Computed values

According to GGA-PBEsol, t-HfO2 (space group P42/nmc) with 25% Zr placed in adjacent cation planes in turn, the planes perpendicular to b of the polar phase (unstrained Hf24Zr8O64 supercell) has a smallest pseudocubic lattice constant of 5.051 Å, an intermediate edge length of the pseudocubic cell of 5.051 Å and a maximum pseudocubic lattice parameter of 5.171 Å.

At the GGA-PBEsol level, monoclinic (P21/c) ZrO2 with La on 12.5% of the cation sites and compensating vacancies on 3.12% of the O sites, with the dopants clustered on neighbouring sites (unstrained Zr28La4O62 supercell) (remark: not checked against measurements; a more distorted form of the stress-free monoclinic phase is lower) shows a smallest pseudocubic lattice constant of 5.196 Å, an intermediate edge length of the pseudocubic cell of 5.238 Å and a maximum pseudocubic lattice parameter of 5.375 Å.

At the HSE level, ZrO2 in the monoclinic P21/c phase, Nb substituting on 3.12% of cation sites and N on 1.56% of anion sites (zero stress, one Zr31NbO63N special quasirandom structure (SQS)) (remark: not checked against measurements) shows a smallest pseudocubic lattice constant of 5.144 Å, an intermediate edge length of the pseudocubic cell of 5.190 Å and a maximum pseudocubic lattice parameter of 5.323 Å.

At the LDA level, the tetragonal (P42/nmc) phase of ZrO2 doped with Cd on 9.38% of cation sites, with 4.69% of the O sites vacant for charge compensation (zero stress, one Zr29Cd3O61 special quasirandom structure (SQS)) (remark: not checked against measurements; the tetragonal cell is distorted, and is tetragonal only on average) shows a smallest pseudocubic lattice constant of 5.048 Å, an intermediate edge length of the pseudocubic cell of 5.072 Å and a maximum pseudocubic lattice parameter of 5.081 Å.

At the GGA-PBEsol level, tetragonal (P42/nmc) ZrO2 doped with 6.25 at.% Ti (cation basis) (0% biaxial strain relative to the polar phase's (001) plane, lowest-energy orientation for this phase, one Zr30Ti2O64 SQS cell) (remark: not checked against measurements) shows a smallest pseudocubic lattice constant of 5.030 Å, an intermediate edge length of the pseudocubic cell of 5.063 Å and a maximum pseudocubic lattice parameter of 5.249 Å.

According to r²SCAN+rVV10, Hf0.5Zr0.5O2 in the antipolar Pbca structure with a cation-site C doping level of 6.25% (zero stress, one Hf15Zr15C2O64 special quasirandom structure (SQS)) (remark: not checked against measurements) has a smallest pseudocubic lattice constant of 5.026 Å, an intermediate edge length of the pseudocubic cell of 5.074 Å and a maximum pseudocubic lattice parameter of 5.228 Å.

At the r²SCAN+rVV10 level, monoclinic (P21/c) Hf0.5Zr0.5O2 with Ba on 3.12% of the cation sites and compensating vacancies on 1.56% of the O sites (clamped to the polar phase's (111) plane at 0% biaxial strain, in its own lowest orientation, one quasi-random Zr16Hf15BaO63 cell) (remark: not checked against measurements; the monoclinic phase is strongly distorted) shows a smallest pseudocubic lattice constant of 5.105 Å, an intermediate edge length of the pseudocubic cell of 5.202 Å and a maximum pseudocubic lattice parameter of 5.390 Å.

At the HSE level, tetragonal HfO2:La,Ta (P42/nmc, 6.25% La and 6.25% Ta relative to all cations) (zero stress, one Hf28La2Ta2O64 special quasirandom structure (SQS)) (remark: not checked against measurements; the tetragonal cell is distorted, and is tetragonal only on average) shows a smallest pseudocubic lattice constant of 5.113 Å, an intermediate edge length of the pseudocubic cell of 5.119 Å and a maximum pseudocubic lattice parameter of 5.213 Å.

According to GGA-PBEsol, tetragonal Hf0.5Zr0.5O2:La,W (P42/nmc, 12.5% La and 6.25% W relative to all cations) (zero stress, one Hf13Zr13La4W2O64 special quasirandom structure (SQS)) (remark: not checked against measurements; the tetragonal cell is distorted, and is tetragonal only on average) has a smallest pseudocubic lattice constant of 5.094 Å, an intermediate edge length of the pseudocubic cell of 5.192 Å and a maximum pseudocubic lattice parameter of 5.333 Å.

At the LDA level, tetragonal (P42/nmc) Hf0.5Zr0.5O2 with La on 3.12% of the cation sites, Ga on 3.12% of the cation sites and compensating vacancies on 1.56% of the O sites (stress-free, one quasi-random Hf15Zr15LaGaO63 cell) (remark: not checked against measurements) shows a smallest pseudocubic lattice constant of 5.046 Å, an intermediate edge length of the pseudocubic cell of 5.046 Å and a maximum pseudocubic lattice parameter of 5.078 Å.

According to r²SCAN, polar orthorhombic (Pca21) ZrO2 with Sc on 6.25% of the cation sites and compensating vacancies on 1.56% of the O sites (clamped to the polar phase's (001) plane at +1% biaxial strain, in its own lowest orientation, one quasi-random Zr30Sc2O63 cell) (remark: not checked against measurements) has a smallest pseudocubic lattice constant of 5.049 Å, an intermediate edge length of the pseudocubic cell of 5.121 Å and a maximum pseudocubic lattice parameter of 5.329 Å.

According to LDA, t-HfO2 (space group P42/nmc) with 50% Zr placed in adjacent cation planes in turn, the planes perpendicular to b of the polar phase (unstrained Hf16Zr16O64 supercell) has a smallest pseudocubic lattice constant of 5.017 Å, an intermediate edge length of the pseudocubic cell of 5.017 Å and a maximum pseudocubic lattice parameter of 5.107 Å.

At the r²SCAN+rVV10 level, (Sc,Ta)-codoped ZrO2 in the non-polar Pbcn phase, with Sc on 6.25% and Ta on 6.25% of cation sites (zero stress, one Zr28Sc2Ta2O64 special quasirandom structure (SQS)) (remark: not checked against measurements) shows a smallest pseudocubic lattice constant of 4.990 Å, an intermediate edge length of the pseudocubic cell of 5.183 Å and a maximum pseudocubic lattice parameter of 5.638 Å.

At the r²SCAN level, monoclinic (P21/c) ZrO2 with Al on 12.5% of the cation sites and compensating vacancies on 3.12% of the O sites, with the dopants filling adjacent cation planes in turn, normal to the polar phase's a axis (unstrained Zr28Al4O62 supercell) (remark: not checked against measurements) shows a smallest pseudocubic lattice constant of 5.142 Å, an intermediate edge length of the pseudocubic cell of 5.158 Å and a maximum pseudocubic lattice parameter of 5.285 Å.

According to r²SCAN+rVV10, monoclinic ZrO2, space group P21/c, with Y on 12.5% and Nb on 12.5% of cation sites (zero stress, one Zr24Y4Nb4O64 special quasirandom structure (SQS)) (remark: not checked against measurements) has a smallest pseudocubic lattice constant of 5.134 Å, an intermediate edge length of the pseudocubic cell of 5.249 Å and a maximum pseudocubic lattice parameter of 5.288 Å.

According to r²SCAN, tetragonal (P42/nmc) Hf0.5Zr0.5O2 with Co on 6.25% of the cation sites and compensating vacancies on 3.12% of the O sites (stress-free, one quasi-random Hf15Zr15Co2O62 cell) (remark: not checked against measurements) has a smallest pseudocubic lattice constant of 5.075 Å, an intermediate edge length of the pseudocubic cell of 5.082 Å and a maximum pseudocubic lattice parameter of 5.172 Å.